Relaxed structures from a DFT study of interstitial H in amorphous In-Y oxide (In:Y = 5:1)

They can include metastable forms and reference structures, such as a clean host or a free molecule. Learned potentials proposed many of the starting structures, and made any amorphous part.

A periodic cell (HIn50O90Y10, charge -1), relaxed in HSE06:
151
Lattice="12.6432 0 0 0 12.6432 0 0 0 12.6432" pbc="T T T"
Y 10.035 3.397 0.032
O 10.88 9.487 0.016
In 7.014 5.095 0.086
O 9.626 1.247 0.189
In 10.3 7.139 0.177
O 6.525 0.007 0.327
In 0.588 5.386 0.404
O 9.088 5.389 0.41
O 12.594 7.33 0.423
In 3.995 6.117 0.841
O 6.243 6.945 0.793
O 12.014 3.839 1.093
O 2.367 4.573 1.112
In 6.516 1.988 1.17
O 2.704 11.912 1.153
O 8.976 11.636 1.328
O 11.977 0.874 1.375
O 4.446 2.072 1.506
In 3.446 9.989 1.474
In 0.791 2.356 1.636
O 7.57 9.399 1.628
O 3.773 7.971 1.7
O 1.082 9.637 1.677
In 0.54 11.744 1.819
In 9.86 9.869 1.927
O 6.657 3.999 2.095
In 7.035 11.484 2.111
O 10.493 7.826 2.188
O 9.714 3.148 2.319
Y 9.961 0.812 2.474
H 12.635 5.885 2.455
In 0.243 7.848 2.526
O 5.003 11.265 2.487
O 7.61 0.977 2.614
In 6.938 7.702 2.591
In 3.731 0.378 2.73
O 11.302 11.267 2.738
O 1.609 0.775 2.899
O 4.157 5.505 3.013
In 8.268 4.282 3.381
O 0.955 3.322 3.542
In 5.155 3.647 3.528
Y 11.464 3.966 3.615
O 8.114 6.427 3.684
O 1.746 6.961 3.815
In 3.784 7.59 3.812
O 3.24 9.636 3.775
In 2.266 4.874 3.896
O 5.014 1.552 3.98
O 11.337 1.694 4.122
O 9.433 9.604 4.092
In 10.054 7.476 4.219
O 5.865 8.391 4.21
O 12.131 8.564 4.424
O 6.889 11.475 4.443
In 5.043 10.522 4.529
In 7.027 1.067 4.604
In 0.585 1.143 4.662
In 11.36 10.499 4.691
O 6.908 3.403 4.783
O 11.511 5.964 4.836
O 3.488 12.27 4.84
O 9.622 3.925 4.891
O 9.045 0.422 5.037
O 0.34 11.716 4.988
O 3.757 3.685 5.074
Y 2.129 10.612 5.432
O 4.285 6.818 5.744
In 0.515 7.083 5.74
In 8.476 10.969 5.745
O 1.731 5.28 5.926
Y 3.846 1.538 5.997
In 10.193 1.947 5.968
Y 6.888 7.291 6.031
O 9.245 6.872 6.097
O 11.808 3.478 6.208
O 1.496 1.548 6.437
O 4.256 10.098 6.436
O 6.29 1.391 6.511
In 10.364 5.071 6.479
O 1.736 8.607 6.532
O 10.419 10.482 6.566
O 7.899 9.167 6.666
In 3.95 5.016 6.806
In 7.009 3.361 6.945
O 6.206 5.26 7.14
In 1.056 3.717 7.185
In 3.747 8.13 7.286
O 9.02 3.071 7.434
In 9.819 8.378 7.468
O 1.829 11.389 7.526
O 11.858 7.769 7.583
O 3.23 3.225 7.68
O 5.804 8.084 7.743
O 10.894 0.965 7.804
O 8.066 11.73 7.794
O 4.312 0.49 7.95
In 0.561 0.427 8.155
In 3.768 11.148 8.206
In 6.52 0.384 8.376
Y 0.695 9.492 8.401
O 10.723 5.104 8.524
O 1.208 5.524 8.507
In 10.179 11.679 8.463
O 0.17 2.648 8.73
O 4.003 6.21 8.673
O 8.233 7.168 8.689
O 5.977 2.634 8.838
Y 7.157 9.515 8.813
O 3.037 9.259 8.918
O 12.201 11.328 8.858
In 10.716 2.87 8.968
In 6.12 6.45 9.113
O 9.5 9.676 9.079
O 5.576 11.108 9.275
In 3.802 1.934 9.364
In 12.26 6.428 9.451
O 1.79 0.851 9.861
In 9.127 5.755 9.948
In 2.594 5.468 10.076
O 0.394 8.305 10.168
O 7.285 0.772 10.312
In 7.338 2.925 10.335
O 9.325 3.579 10.362
O 5.923 8.184 10.411
O 7.109 5.175 10.472
O 3.065 3.451 10.579
In 0.915 2.748 10.691
O 10.063 11.901 10.76
O 10.809 6.368 10.943
Y 3.786 8.697 10.879
O 4.162 0.578 11.092
O 11.559 2.239 11.07
O 0.733 4.855 11.064
In 9.592 9.793 11.107
O 7.557 10.566 11.218
In 5.575 11.724 11.338
O 2.409 10.23 11.549
O 3.078 6.797 11.623
In 2.27 12.389 11.696
O 8.687 8.019 11.777
In 8.377 12.532 11.905
In 11.412 0.392 11.967
Y 0.423 9.347 12.092
In 6.797 8.747 12.278
O 0.284 11.682 12.254
O 7.526 3.029 12.378
O 4.982 9.951 12.397
O 1.772 1.887 12.512
O 4.976 4.594 12.483
In 3.527 3.121 12.627

A periodic cell (HIn50O90Y10, charge -1), relaxed in r2SCAN:
151
Lattice="12.6432 0 0 0 12.6432 0 0 0 12.6432" pbc="T T T"
Y 10.117 3.508 0.032
O 10.902 9.408 0.047
In 6.935 5.021 0.078
O 9.616 1.275 0.15
In 10.352 7.017 0.292
O 6.636 12.539 0.317
In 1.04 5.49 0.518
O 6.194 6.901 0.59
O 12.611 7.287 0.584
O 8.995 5.376 0.693
In 3.937 6.21 0.742
In 6.727 1.899 1.139
O 2.724 11.94 1.065
O 4.696 1.705 1.323
O 12.185 4.109 1.317
O 9.012 11.589 1.312
O 12.011 0.99 1.363
In 3.503 10.008 1.435
H 2.864 4.221 1.617
O 7.58 9.296 1.592
O 1.199 9.69 1.56
In 0.887 2.431 1.719
O 4.155 8.056 1.76
In 0.572 11.805 1.779
In 9.884 9.838 1.928
O 6.611 3.928 2.022
In 7.048 11.391 2.115
O 2.854 3.418 2.173
O 9.708 3.117 2.28
O 10.619 7.814 2.279
Y 9.991 0.802 2.44
In 6.535 7.703 2.482
O 4.995 11.218 2.481
O 7.686 0.882 2.633
In 0.25 8.083 2.557
In 3.731 0.35 2.688
O 11.352 11.271 2.707
O 1.599 0.74 2.923
O 4.164 5.59 2.975
In 8.211 4.33 3.288
In 5.041 3.614 3.383
Y 11.373 3.95 3.634
O 7.864 6.48 3.614
O 1.583 6.797 3.622
O 3.125 9.591 3.733
O 0.784 3.245 3.804
In 3.65 7.557 3.814
O 4.949 1.542 3.945
In 2.248 4.744 3.966
In 9.77 7.398 4.145
O 9.473 9.566 4.081
O 11.223 1.677 4.173
O 5.78 8.467 4.239
O 6.84 11.459 4.421
O 12.604 8.926 4.452
In 4.949 10.52 4.537
In 6.979 1.072 4.566
In 0.532 1.197 4.681
O 6.859 3.372 4.687
O 11.436 6.088 4.671
In 11.326 10.566 4.713
O 3.43 12.207 4.819
O 9.527 4.016 4.865
O 8.963 0.409 5.133
O 3.78 3.675 5.082
O 0.236 11.836 5.15
Y 1.96 10.516 5.375
O 4.268 6.793 5.702
In 0.436 7.112 5.684
In 8.402 10.992 5.759
O 1.698 5.318 5.936
Y 6.779 7.305 5.942
Y 3.801 1.496 5.95
In 10.134 1.941 6.003
O 9.12 6.82 6.067
O 11.714 3.545 6.279
O 4.173 10.056 6.426
O 6.224 1.391 6.472
O 1.462 1.579 6.48
In 10.287 5.106 6.509
O 1.749 8.522 6.533
O 7.871 9.151 6.626
O 10.341 10.543 6.559
In 6.989 3.365 6.846
In 3.975 4.994 6.781
O 6.208 5.265 7.096
In 1.028 3.748 7.195
In 3.708 8.084 7.275
O 8.998 3.134 7.426
O 11.809 7.849 7.355
In 9.779 8.365 7.401
O 1.752 11.328 7.489
O 3.211 3.224 7.645
O 5.775 8.09 7.731
O 10.87 0.983 7.846
O 7.974 11.688 7.844
O 4.291 0.433 7.928
In 0.531 0.38 8.111
In 3.67 11.099 8.182
In 6.461 0.388 8.345
Y 0.602 9.388 8.38
In 10.162 11.674 8.461
O 10.695 5.205 8.586
O 1.199 5.537 8.55
O 4.04 6.176 8.632
O 8.258 7.178 8.704
O 5.972 2.612 8.792
O 0.161 2.692 8.766
Y 7.154 9.526 8.806
O 2.92 9.186 8.894
O 12.182 11.279 8.859
In 10.719 2.924 8.974
O 9.517 9.66 9.031
In 6.159 6.434 9.063
In 3.772 1.951 9.265
O 5.423 11 9.37
In 12.271 6.2 9.729
O 1.793 0.833 9.813
In 2.678 5.483 10.064
In 9.102 5.838 10.068
O 0.05 8.234 10.193
O 7.191 0.688 10.334
In 7.354 2.889 10.279
O 9.311 3.559 10.356
O 6.017 8.164 10.373
O 3.087 3.446 10.537
O 7.078 5.148 10.476
In 0.958 2.796 10.707
O 10.129 11.878 10.74
Y 3.921 8.832 10.775
In 9.713 9.695 11.049
O 4.172 0.775 11.139
O 11.602 2.351 11.145
O 0.847 4.922 11.141
O 7.675 10.46 11.154
O 10.823 5.83 11.26
In 5.573 11.822 11.332
O 2.38 10.272 11.409
O 3.144 6.961 11.498
In 2.226 12.394 11.635
O 8.83 7.828 11.651
In 8.443 12.435 11.874
In 11.426 0.461 11.957
Y 0.442 9.336 12.063
In 6.912 8.708 12.207
O 0.244 11.681 12.245
O 7.566 3.031 12.319
In 3.796 2.67 12.421
O 5.035 10.009 12.369
O 1.79 1.909 12.502
O 4.825 4.495 12.535

A periodic cell (HIn50O90Y10, charge -1), relaxed in HSE06:
151
Lattice="12.6432 0 0 0 12.6432 0 0 0 12.6432" pbc="T T T"
O 10.918 9.456 0.019
Y 10.116 3.433 0.072
In 6.949 5.034 0.065
O 9.617 1.253 0.184
In 10.338 7.065 0.207
O 6.632 12.565 0.315
O 9.063 5.356 0.404
In 1.012 5.458 0.457
O 12.599 7.269 0.576
In 3.92 6.186 0.731
O 6.195 6.903 0.69
O 2.708 11.94 1.098
In 6.709 1.92 1.16
O 4.686 1.71 1.313
O 12.169 4.071 1.305
O 8.996 11.591 1.315
O 12 0.983 1.388
In 3.477 10.023 1.411
H 2.849 4.2 1.632
O 7.547 9.341 1.615
O 1.12 9.704 1.629
In 0.886 2.422 1.726
O 3.9 8.043 1.67
In 0.55 11.805 1.808
In 9.868 9.839 1.909
O 6.643 3.952 2.057
In 7.04 11.415 2.111
O 2.839 3.412 2.197
O 10.542 7.808 2.205
O 9.684 3.136 2.311
Y 9.98 0.768 2.455
In 6.771 7.656 2.532
In 0.23 8.034 2.533
O 4.988 11.217 2.473
O 7.672 0.896 2.647
In 3.738 0.359 2.693
O 11.319 11.27 2.715
O 1.599 0.734 2.935
O 4.124 5.579 2.968
In 5.04 3.635 3.391
In 8.206 4.284 3.389
O 8.04 6.437 3.634
Y 11.365 3.881 3.66
O 1.565 6.823 3.658
O 0.773 3.228 3.804
In 3.671 7.55 3.756
O 3.157 9.585 3.777
O 4.953 1.568 3.934
In 2.231 4.741 3.96
O 9.429 9.607 4.064
O 11.214 1.621 4.199
In 9.972 7.473 4.186
O 5.816 8.385 4.198
O 12.142 8.613 4.431
O 6.843 11.445 4.424
In 4.996 10.473 4.505
In 6.963 1.053 4.582
In 0.52 1.157 4.681
O 6.831 3.374 4.728
O 11.461 5.955 4.716
In 11.319 10.531 4.698
O 3.495 12.237 4.826
O 9.522 3.913 4.942
O 0.292 11.732 5.031
O 8.944 0.388 5.141
O 3.78 3.696 5.083
Y 2.089 10.617 5.418
O 4.209 6.816 5.695
In 0.461 7.07 5.7
In 8.42 10.973 5.758
O 1.678 5.285 5.925
Y 3.82 1.526 5.955
In 10.103 1.911 6.032
Y 6.839 7.308 5.983
O 9.212 6.868 6.066
O 11.711 3.475 6.311
O 4.227 10.081 6.421
O 6.218 1.387 6.479
O 1.456 1.54 6.465
In 10.338 5.1 6.467
O 1.699 8.587 6.485
O 10.373 10.49 6.564
O 7.884 9.155 6.653
In 3.962 5.013 6.777
In 6.973 3.359 6.881
O 6.207 5.272 7.092
In 1.023 3.709 7.19
In 3.714 8.117 7.243
O 8.93 2.999 7.497
O 11.831 7.733 7.533
In 9.795 8.361 7.456
O 1.802 11.375 7.514
O 3.206 3.225 7.635
O 5.78 8.088 7.719
O 8.005 11.695 7.834
O 4.298 0.47 7.933
O 10.876 0.962 7.851
In 0.547 0.414 8.16
In 3.735 11.133 8.175
In 6.492 0.399 8.349
Y 0.664 9.462 8.373
O 10.68 5.126 8.519
O 1.194 5.51 8.503
In 10.17 11.665 8.466
O 4.016 6.181 8.616
O 8.241 7.169 8.698
O 5.979 2.617 8.812
O 0.17 2.653 8.775
Y 7.151 9.529 8.815
O 12.195 11.306 8.839
In 10.722 2.911 8.949
O 2.982 9.234 8.866
In 6.128 6.451 9.075
O 9.514 9.663 9.066
In 3.775 1.963 9.273
O 5.486 11.077 9.331
In 12.258 6.39 9.48
O 1.803 0.839 9.85
In 2.624 5.475 10.039
In 9.107 5.766 9.99
O 0.305 8.309 10.168
O 7.235 0.725 10.32
In 7.385 2.898 10.277
O 9.352 3.576 10.376
O 5.975 8.187 10.377
O 3.082 3.452 10.538
O 7.078 5.151 10.453
In 0.94 2.809 10.724
Y 3.865 8.805 10.792
O 10.118 11.889 10.757
O 10.818 6.311 10.969
O 4.178 0.763 11.145
O 0.781 4.92 11.089
In 9.642 9.737 11.09
O 11.599 2.316 11.161
O 7.616 10.519 11.153
In 5.591 11.823 11.326
O 3.184 6.899 11.46
O 2.398 10.271 11.485
In 2.236 12.403 11.666
O 8.732 7.98 11.798
In 8.43 12.468 11.872
In 11.426 0.441 11.977
Y 0.435 9.345 12.082
In 6.831 8.75 12.241
O 7.54 3.025 12.322
O 5.015 10.018 12.347
O 0.262 11.698 12.265
In 3.795 2.68 12.416
O 1.796 1.926 12.512
O 4.851 4.483 12.57

A periodic cell (HIn50O90Y10, charge -1), relaxed in r2SCAN:
151
Lattice="12.6432 0 0 0 12.6432 0 0 0 12.6432" pbc="T T T"
O 10.814 9.357 0.015
Y 10.059 3.443 0.062
In 6.988 5.111 0.098
O 9.6 1.288 0.191
In 0.691 5.503 0.242
In 10.116 7.157 0.2
O 6.456 0.031 0.342
O 9.034 5.37 0.492
In 3.991 6.06 0.845
O 6.166 6.962 0.843
O 12.516 7.27 0.927
O 2.302 4.426 1.08
O 2.743 11.966 1.101
In 6.579 2.013 1.173
O 12.041 4.074 1.152
O 8.937 11.675 1.249
O 11.998 1.085 1.401
O 7.347 9.527 1.514
In 3.463 10.004 1.506
O 4.491 2.152 1.568
In 0.893 2.556 1.582
O 1.182 9.813 1.627
O 3.379 7.887 1.664
In 9.788 9.943 1.88
In 0.569 11.924 1.879
O 6.753 4.018 2.112
O 9.482 7.871 2.079
In 6.983 11.522 2.122
O 9.687 3.095 2.373
H 11.447 6.219 2.384
Y 9.955 0.787 2.473
In 7.193 7.748 2.54
O 4.947 11.229 2.512
O 7.631 0.953 2.613
O 11.273 11.331 2.622
In 3.757 0.387 2.716
In 0.773 8.103 2.695
O 1.684 0.913 2.855
O 4.188 5.447 2.966
O 11.235 5.997 3.303
In 5.241 3.568 3.475
In 8.338 4.36 3.481
O 0.961 3.339 3.586
Y 11.421 3.785 3.582
In 3.901 7.505 3.774
O 3.172 9.514 3.784
In 2.389 4.76 3.944
O 7.909 6.399 3.923
O 1.768 6.803 3.902
O 5.078 1.466 3.976
In 10.074 7.606 4.103
O 5.894 8.43 4.111
O 9.415 9.755 4.054
O 11.327 1.567 4.174
O 12.053 8.622 4.214
O 6.876 11.474 4.436
In 5.042 10.469 4.533
In 7.074 1.045 4.628
In 0.647 1.191 4.647
In 11.357 10.588 4.625
O 0.446 11.701 4.695
O 7.018 3.318 4.787
O 3.47 12.206 4.827
O 9.742 4.098 5.037
O 9.074 0.409 5.055
O 3.901 3.592 5.052
Y 2.109 10.546 5.455
O 4.409 6.783 5.703
In 8.489 10.99 5.741
Y 3.901 1.46 5.987
In 10.231 1.951 6.023
O 2.011 5.154 5.982
In 0.594 6.838 6.031
O 9.518 6.983 6.002
Y 6.951 7.258 5.968
O 11.948 3.428 6.117
In 10.87 5.313 6.434
O 4.239 10.069 6.439
O 6.269 1.376 6.519
O 1.549 1.481 6.453
O 1.71 8.523 6.586
O 7.915 9.168 6.628
O 10.479 10.522 6.553
In 4.081 4.952 6.786
In 7.079 3.33 6.951
O 6.278 5.236 7.134
In 1.157 3.643 7.178
In 3.767 8.074 7.254
In 9.835 8.441 7.488
O 1.773 11.338 7.526
O 8.982 2.767 7.578
O 3.286 3.181 7.674
O 5.822 8.07 7.711
O 11.008 0.903 7.807
O 8.054 11.719 7.794
O 4.304 0.453 7.962
O 11.775 7.974 8.065
In 0.54 0.383 8.174
In 3.738 11.122 8.22
In 6.529 0.392 8.383
O 1.177 5.616 8.403
O 10.722 5.092 8.53
In 10.194 11.667 8.494
O 4.022 6.186 8.638
O 8.238 7.167 8.621
Y 0.741 9.463 8.583
O 0.166 2.675 8.718
O 5.965 2.656 8.838
Y 7.102 9.543 8.781
O 3.075 9.207 8.894
In 10.706 2.896 8.992
O 12.203 11.279 9.015
In 6.129 6.468 9.107
O 9.402 9.73 9.092
In 3.841 1.95 9.348
O 5.543 11.138 9.305
In 12.258 6.431 9.539
O 1.807 0.842 9.827
In 9.136 5.801 9.933
In 2.573 5.47 9.985
O 7.27 0.798 10.321
In 7.36 2.956 10.315
O 9.343 3.641 10.41
O 0.659 8.171 10.413
O 5.764 8.177 10.407
O 3.027 3.475 10.539
O 7.111 5.205 10.479
In 0.922 2.736 10.66
O 10.037 11.891 10.807
O 0.666 4.877 10.948
Y 3.593 8.644 10.905
O 11.558 2.275 11.081
O 10.815 6.341 11.061
In 9.488 9.798 11.121
O 4.17 0.75 11.182
O 7.46 10.579 11.22
O 2.261 10.333 11.322
In 5.497 11.756 11.355
O 2.93 6.674 11.69
O 8.55 7.978 11.653
In 2.231 12.426 11.677
In 8.332 12.554 11.909
In 11.38 0.436 12.005
In 6.662 8.752 12.246
Y 0.367 9.421 12.174
O 0.221 11.715 12.348
O 7.547 3.052 12.364
O 4.802 9.953 12.372
O 1.765 1.867 12.46
In 3.604 2.994 12.534
O 4.974 4.556 12.455

A periodic cell (HIn50O90Y10, charge -1), relaxed in HSE06:
151
Lattice="12.6432 0 0 0 12.6432 0 0 0 12.6432" pbc="T T T"
O 10.821 9.364 0.006
Y 10.042 3.426 0.066
In 6.99 5.106 0.1
O 9.601 1.28 0.195
In 10.091 7.165 0.177
O 6.469 0.034 0.326
In 0.64 5.464 0.266
O 9.039 5.363 0.448
In 3.993 6.095 0.846
O 6.201 6.963 0.84
O 12.515 7.244 0.933
O 12.03 4.024 1.15
O 2.305 4.495 1.071
O 2.725 11.96 1.111
In 6.555 2.01 1.177
O 8.941 11.672 1.272
O 11.986 1.044 1.394
O 4.474 2.13 1.535
O 7.322 9.533 1.525
In 3.471 10.013 1.503
In 0.859 2.507 1.597
O 1.186 9.785 1.625
O 3.447 7.912 1.68
In 0.564 11.898 1.841
In 9.805 9.947 1.881
O 6.755 4.005 2.128
O 9.482 7.883 2.06
In 6.977 11.527 2.108
O 9.691 3.093 2.384
H 11.416 6.213 2.379
Y 9.947 0.789 2.475
In 7.184 7.758 2.543
O 4.941 11.25 2.512
O 7.612 0.95 2.61
O 11.3 11.314 2.639
In 3.74 0.393 2.724
In 0.74 8.09 2.692
O 1.648 0.869 2.876
O 4.177 5.447 2.979
O 11.2 5.976 3.288
In 5.253 3.591 3.503
In 8.343 4.354 3.492
O 0.973 3.349 3.552
Y 11.427 3.777 3.6
In 3.892 7.513 3.785
O 3.184 9.526 3.8
O 7.916 6.403 3.908
O 1.766 6.809 3.886
O 5.062 1.491 3.968
In 2.39 4.763 3.958
O 9.415 9.752 4.044
In 10.052 7.593 4.087
O 5.891 8.419 4.117
O 11.331 1.568 4.177
O 12.021 8.601 4.186
O 6.868 11.475 4.439
In 5.044 10.466 4.523
In 7.058 1.044 4.623
In 11.353 10.555 4.632
In 0.627 1.135 4.667
O 7.026 3.317 4.793
O 0.416 11.67 4.812
O 3.469 12.224 4.833
O 9.755 4.111 5.032
O 9.057 0.43 5.053
O 3.911 3.607 5.068
Y 2.133 10.559 5.477
O 4.381 6.789 5.714
In 8.479 10.989 5.734
Y 3.9 1.473 5.995
In 10.226 1.954 6.022
O 2.003 5.146 5.989
In 0.602 6.835 6.029
O 9.524 6.994 5.997
Y 6.952 7.262 5.971
O 11.944 3.432 6.12
In 10.878 5.324 6.431
O 4.252 10.072 6.434
O 6.267 1.382 6.516
O 1.535 1.482 6.451
O 10.45 10.515 6.54
O 1.709 8.524 6.588
O 7.91 9.167 6.629
In 4.075 4.956 6.8
In 7.077 3.326 6.953
O 6.273 5.225 7.125
In 1.149 3.643 7.186
In 3.776 8.083 7.258
In 9.831 8.444 7.488
O 1.803 11.342 7.549
O 8.986 2.785 7.559
O 3.278 3.179 7.682
O 5.829 8.06 7.708
O 11.006 0.912 7.806
O 8.065 11.737 7.774
O 4.309 0.46 7.962
O 11.765 7.99 8.072
In 0.545 0.38 8.176
In 3.767 11.125 8.21
In 6.538 0.395 8.379
O 1.186 5.613 8.436
O 10.727 5.089 8.521
In 10.192 11.666 8.467
O 4.036 6.174 8.641
O 8.246 7.152 8.623
Y 0.745 9.465 8.572
O 0.16 2.69 8.727
O 5.976 2.643 8.847
Y 7.111 9.533 8.773
O 3.089 9.216 8.89
In 10.709 2.897 8.979
O 12.197 11.278 8.962
In 6.138 6.47 9.108
O 9.395 9.739 9.089
O 5.572 11.134 9.279
In 3.837 1.94 9.357
In 12.26 6.449 9.534
O 1.772 0.855 9.848
In 9.144 5.775 9.912
In 2.588 5.473 10.001
O 7.297 0.799 10.307
In 7.363 2.948 10.321
O 9.344 3.622 10.398
O 0.634 8.194 10.401
O 5.797 8.193 10.398
O 7.12 5.202 10.47
O 3.04 3.467 10.554
In 0.919 2.743 10.666
O 10.044 11.895 10.81
Y 3.63 8.668 10.892
O 0.688 4.883 10.972
O 10.801 6.363 11.035
O 4.154 0.649 11.115
O 11.564 2.274 11.093
In 9.498 9.813 11.113
O 7.473 10.593 11.234
In 5.524 11.736 11.34
O 2.27 10.318 11.354
O 3.01 6.71 11.648
O 8.554 8.019 11.661
In 2.24 12.416 11.674
In 8.338 12.559 11.908
In 11.379 0.436 11.997
Y 0.378 9.415 12.167
In 6.674 8.76 12.251
O 0.223 11.715 12.325
O 7.522 3.047 12.366
O 4.819 9.958 12.369
O 1.771 1.892 12.481
O 4.975 4.58 12.492
In 3.562 3.075 12.581
